[r²SCAN+rVV10] a single Fe adatom on bare monoclinic HfO2(-111) (remark: the adatom is metastable, as it's lower once it enters or rearranges the surface; functionals disagree on its spin): shortest distance to an O atom at the most stable adsorption site = 1.94 angstrom, height above the topmost atom of the clean surface at the most stable adsorption site = 0.68 angstrom, net atomic charge from Bader analysis at the most stable site = 0.35 e, Hirshfeld spin moment (absolute value) of the adsorbed atom at its global-minimum adsorption site = 3.72 μB